Simulation summary

r2SCAN+rVV10 gives a free-standing (001) film of 6 cation layers cut from monoclinic (P21/c) ZrO2 (2×1 cell, bare, doped with 1 Hf for Zr per 54 Å² cell, dopants in the outermost cation layer) (remark: this method missed its lab check) a segregation energy from the film's middle (negative if favorable) of 0.070 eV per Hf. r2SCAN+rVV10 predicts that initially bare rutile SnO2(110), after adsorbing 3.1 HBr per nm² (1.29 nm² cell) (remark: from a provisional projection; sensitive to the slab's thickness) has an initial-state average ICOHP of the back bonds to Sn left unbroken, for surface O that gains 1 added H neighbors of -6.07 eV and a mean ICOHP of the intact O–Sn back bonds after modification, for surface O bonded to 1 added H of -4.18 eV. r2SCAN+rVV10 gives an unsupported 6-cation-layer HfO2 (001) slab cleaved from the antipolar Pbca phase (indexed on a 10.0 × 5.2 × 5.0 Å cell, bare, doped with 2 N for O and 1 O vacancy per 52 Å² cell, dopants in the middle layers) (remark: not checked against measurements) a ⟨N_cat⟩ of N of 4, a mean distance from N to its bonded neighbours of 2.145 angstrom, a mean QTAIM charge of N of -1.70 e, a shortest distance from O vacancy to N of 2.12 Å, a smallest nitrogen–nitrogen spacing of 2.65 angstrom and a mean change of the bond vectors well away from the dopants of 0.15 angstrom. DFT (r2SCAN) gives a Ga atom (bonded to 4 O at 1.82 to 1.88 Å) in gallium zinc oxide (amorphous, 5 Ga per 1 Zn) (melt-quench model no. 4, without defects) (remark: such values missed their lab check; a learned potential made the glass) a ⁷¹Ga quadrupole coupling constant (C_Q) of 14.0 MHz and an EFG asymmetry parameter η of 0.26. hybrid DFT (HSE06) gives Fe on Ga's site next to Ge on Ga's site in β-Ga2O3 (space group C2/m) (charge +1, spin 5/2, on the Ga site with 4 O at a mean 1.84 Å and the Ga site with 6 O at a mean 2.00 Å, about C1 symmetry, nucleus: O with 2 Ga at 1.84 to 1.95 Å and 1 Fe at 1.93 Å, 1.93 Å from the atom with the most spin) an integrated p spin density inside the atomic PAW sphere of 0.123 electrons. rev-vdW-DF2 predicts that Cu(acac) adsorbed on Al/Cu-terminated θ-CuAl2(101) (acac: acetylacetonate) (remark: some starts fell apart, so it may be short-lived) has a net atoms-in-molecules (AIM) charge of the adsorbate of -1.74 e, a ΔΦ (after minus before adsorption) at one adsorbate per 1.41 nm² of -1.00 eV and a highest harmonic vibrational frequency of the adsorbate of 3122 cm⁻¹. harmonic transition-state theory on RPBE//rev-vdW-DF2 predicts that the reaction Ni(EtCp)2* + O* → Ni(cyclo[C(CHCH3)CHCHCHCH])(EtCp)* + OH* on Ni(111) (remark: an adsorbate's ring lies on the surface, and has nearly left its metal; the barrier may be too low, as DFT didn't follow the whole path) has a log10(k_rev/s⁻¹) at 300 °C, per site at unit coverages of 5.4. r2SCAN ΔSCF on r2SCAN+rVV10 geometries gives a Cl atom (bonded to 3 Rh of the surface) of reacted NbCl5 (split into Cl4Nb (on Rh) and Cl (on Rh)) on bare (111)-oriented rhodium surface (adsorbed at an areal density of 1.01/nm²) (remark: not checked against measurements; other products may be lower) a ΔE_B(Cl 2p3/2) + Φ(adsorbate-free surface), relative to the average over 5 Cl bonded to Nb in gaseous NbCl5 of -2.12 eV, an initial-state part of the Cl 2p3/2 shift (relative to Cl bonded to Nb in gaseous NbCl5, a mean over 5 such atoms, after adding the adsorbate-free surface's work function) of 0.67 eV and a final-state (screening) part of the Cl 2p3/2 shift (relative to Cl bonded to Nb in gaseous NbCl5, a mean over 5 such atoms, after adding the adsorbate-free surface's work function) of -2.79 eV. DFT-PBEsol predicts that monoclinic P21/c HfO2 co-doped with Ca (3.12%) and Ta (6.25%) on the cation sublattice (fully relaxed, single Hf29Ta2CaO64 SQS) (remark: not checked against measurements) has a ΔE relative to the polar Pca2_1 phase of -57.8 meV per formula unit. optB88-vdW//rev-vdW-DF2 predicts that the reaction Al(N(CH3)2)3Cl* → Al(N(CH3)2)2Cl* + N(CH3)2* on Al/Cu-terminated η2-CuAl(001) (axes b < c < a) (remark: the same calculation in rev-vdW-DF2 missed its lab check; DFT didn't follow the whole path) has a forward activation barrier from the adsorbed reactant of 0.83 eV. RPBE//r2SCAN+rVV10 predicts that the ligand transfer F* + Hacac → acac* + HF, which hands acac to a top Ga atom (originally bonded to 3 N and 3 F) on GaN(0001), with three F for every four top Ga atoms (1.40 nm² cell) (remark: r2SCAN+rVV10 missed its lab check on barriers; a higher saddle may lie on the way; other bonds change too; the barrier may be largely the molecule's release from another site; the polar slab has an unscreened field) has an E_a from the adsorbed state of 0.51 eV, a transition state energy with respect to the separated reactants of -0.71 eV and an E_a,rev (from the adsorbed products) of 0.44 eV. harmonic transition-state theory on rev-vdW-DF2 gives I elimination from adsorbed SiH2I2 to adsorbed SiH2I on Si-terminated IrSi(011) (lattice axes b < a < c) carrying 19.1 Ir/nm² (1.57 nm² surface supercell) (remark: this method missed its lab check on clean surfaces' barriers; the surface itself rearranges; an adsorbed state may be short-lived; the saddle is mainly another motion than the bond's breaking) a log10(k_rev/s⁻¹) at 300 °C, per site at unit coverages of -6.8. rev-vdW-DF2 predicts that Ru(EtCp)2 adsorbed on Al-terminated RuAl(100) precovered with 2.5 CH3 per nm² (1.61 nm² surface supercell) has a longest C-C bond length in the adsorbate of 1.53 angstrom and a maximum Ru-C bond length within the adsorbate of 2.20 angstrom. rev-vdW-DF2//r2SCAN+rVV10 predicts that the removal of one surface atom as Co(g) on initially bare Co(0001), after adsorbing 9.5 H per nm² (0.63 nm² cell) (remark: not checked against measurements; an upper bound; its electronic state is in doubt) has a lowest-energy removal cost among the sites examined, any ligands taken off the surface of 6.65 eV. rev-vdW-DF2 predicts that an ordered monolayer of the alcohol C4H10O (R-OH → RO* + H*, R = butyl, H* on a surface anion) on unmodified RuO2 (110) surface (molecular coverage 3.4 nm⁻², 2 per periodic cell) (remark: not checked against measurements; r2SCAN+rVV10's magnetism here may be an artefact; without spin, though the layer may be magnetic) has a monolayer formation energy per molecule from the uncoated substrate and the vapor (negative values favorable) of -1.92 eV and an area-normalised energy of reaction between the uncoated substrate and the vapour (negative when exothermic) of -6.5 eV/nm². PBE0-D3(BJ)/SMD//B3LYP-D4 gives the aqueous cleavage of the Si-O bond of Si(CH3)2-O in the ring Si(CH3)2O(SiH2O) (a cluster model of a low-k organosilicate) by HF with H3O⁺ (3 further explicit waters, etchant at 1 mol/L, its parts already together, associative path) (remark: this method missed its lab check; the change with temperature is unreliable) a log10(k_Eyring/s⁻¹) per bond at 80 °C with 1 mol/L pre-associated etchant of 5.2.